Q: What does TM give for Ta substituting for Ni in wolframite-type NiMoO4 [P2/c] (1 in 4) (remark: not the ground state; doubtful: it includes the strain energy of another functional's geometry)?
A: The energy of substitution is -3.85 eV.

Q: What does rMS-RPBEl give for tetragonal LaPdAgSn2 [P4/nmm] (remark: doubtful: it includes the strain energy of another functional's geometry)?
A: The formation energy from the elements is -0.75 eV/atom.

Q: What does PBEsol give for a neutral tin vacancy defect (Vac_Sn) in tetragonal Pd2AuSn [P4/mmm] (32-atom supercell, referenced to the pure elements)?
A: The E_form is 1.31 eV.

Task: estimate the r2SCAN+rVV10 result for rhombohedral BaOsF6 [R-3m] (remark: doubtful).
Answer: harmonic mean of the directional hole effective masses 7.965 mₑ

Task: estimate the PBEsol+DMFT result for orthorhombic iron monoaluminide (FeAl) [Imma].
Answer: largest screened d-shell local moment in the paramagnetic phase 0.944 μB and largest unscreened (instantaneous) d-shell local moment 1.897 μB

Q: What does PET-OMAD-S (machine-learned potential) give for Na2LiAu3C6 [R32]?
A: The formation energy from the elements is 0.35 eV/atom.

Task: estimate the r²SCAN result for orthorhombic TaSi3C4 [Amm2].
Answer: lattice constant a 3.147 angstrom, unit-cell parameter b 6.411 angstrom and lattice parameter c 9.018 angstrom

Q: What does PBEsol give for V5CrPd2 [P-4m2]?
A: The compression modulus is 202 GPa.